Relaxed structures from a DFT study of a free-standing (100) film of 6 cation layers cut from antipolar orthorhombic (Pbca) Hf0.5Zr0.5O2; indexed on a 10.0 × 5.2 × 5.1 Å cell, Hf and Zr in alternate planes, with 2 × (O added as a peroxide) on each face per 27 Å² cell

They can include metastable forms, forms that only their symmetry keeps from distorting, and reference structures, such as a clean host or a free molecule. Many lattices were held, and may come from another functional. Learned potentials proposed many of the starting structures, and made any amorphous part.

A film (6 Hf, 28 O and 6 Zr atoms), relaxed in r2SCAN+rVV10:
40
Lattice="5.0634 0 0 0 5.2385 0 0 0 29.6" pbc="T T F"
O 2.007 0.69 7.022
O 2.898 1.769 7.137
O 0.53 3.426 7.485
O 4.527 4.476 7.561
Zr 3.877 2.682 8.532
Hf 1.221 5.072 8.644
O 0.063 1.335 9.52
O 2.56 1.142 9.649
O 2.54 3.822 9.721
O 0.033 3.879 10.133
Zr 3.846 0.114 10.94
Hf 1.335 2.418 10.944
O 0.637 0.691 11.919
O 3.199 1.986 11.88
O 0.681 3.276 12.707
O 3.132 4.567 12.65
Zr 3.835 2.768 13.63
Hf 1.287 5.04 13.651
O 5.06 1.233 14.593
O 2.523 1.349 14.562
O 2.552 3.853 15.007
O 0.026 3.968 15.038
Hf 1.263 2.42 15.95
Zr 3.778 0.148 15.97
O 1.869 0.657 16.893
O 4.481 1.949 16.95
O 1.914 3.311 17.681
O 4.415 4.606 17.721
Zr 3.768 2.733 18.661
Hf 1.215 5.037 18.656
O 2.517 1.26 19.467
O 0.011 1.203 19.879
O 5.054 3.761 19.951
O 2.488 3.955 20.079
Hf 1.331 2.453 20.957
Zr 3.738 0.063 21.068
O 3.092 1.861 22.036
O 2.025 0.811 22.118
O 4.725 4.397 22.463
O 0.553 3.318 22.578
